formula & space group & functional & remark & E_f [eV atom⁻¹] & observed \\
\hline
BaCaHfZrO₆ & No. 47 & MACE-MPA-0 (machine-learned potential) & - & -3.38 & - \\
GeTiO4 & Cmmm & PBE & - & -2.30 & - \\
PtAu3Sn4 & P2/m & rVV10 & doubtful: it includes the strain energy of another functional's geometry & -0.21 & - \\
MgCdGa & No. 119 & PBEsol & - & 0.15 & - \\
IrOTe & No. 156 & LDA & doubtful: it includes the strain energy of another functional's geometry & -0.08 & - \\
rock-salt VC & - & rev-vdW-DF2 & - & -0.56 & formation enthalpy = -100.9 kJ/mol (NaCl type) \\
MgB & No. 194 & r2SCAN+rVV10 & - & 0.25 & - \\
PbMgSSe & No. 160 & PBEsol & - & -0.77 & - \\
Na₂InMnF₈ & No. 63 & PBE+U & - & -2.88 & - \\
CdZn₂SeTe₂ & No. 8 & r²SCAN & - & -0.63 & - \\
Mo4SeTe7 & Pm & rev-vdW-DF2 & - & -0.30 & - \\
Hf₃Nb₂Te₁₀ & No. 164 & LDA & doubtful: it includes the strain energy of another functional's geometry & -0.65 & - \\
PtBi₂ & No. 157 & LAK & - & -0.16 & - \\
ordered Al₀.₅Ga₀.₅As & No. 9 & LDA & doubtful: it includes the strain energy of another functional's geometry & -0.40 & - \\
Ge₄SSeTe₂ & No. 10 & r²SCAN & doubtful: it includes the strain energy of another functional's geometry & -0.04 & - \\
Ta₃FeB₈ & No. 191 & PBE & - & -0.53 & - \\
Ba₂InPO₆ & No. 123 & PBE & - & -2.04 & - \\
SrNb₂C₂ & No. 10 & r²SCAN & - & -0.03 & - \\
NbMoN₂ & No. 44 & PBE & doubtful: it includes the strain energy of another functional's geometry & -0.77 & - \\
ordered Si₀.₅Ge₀.₅ & No. 194 & LAK & doubtful: it includes the strain energy of another functional's geometry & 0.64 & - \\
LiCd₃ & No. 221 & PET-OMat-S (machine-learned potential) & - & -0.18 & - \\
CaBi₂ & No. 63 & MACE-MPA-0 (machine-learned potential) & - & -0.56 & - \\
Fe3CoPt3 & Cm & LDA & doubtful: it includes the strain energy of another functional's geometry & -0.06 & - \\
Sc3Ga3WO12 & R3 & revTPSS & - & -2.54 & - \\